Calculated properties

## OH-terminated α-cristobalite SiO2(101) with 4.9 single Si-OH groups per nm², band of the rock of CH3 bonded to O (2 modes per cell) at the reacting site after the step O-H* + SiMe3(OMe) → O-SiMe2(OMe)* + CH4, slab model with a cell area of 1.6 nm²
rev-vdW-DF2 results
remark: not checked against measurements; the product may have lower forms
integrated IR absorption intensity per cell, polarised along the surface normal: 2.3 km/mol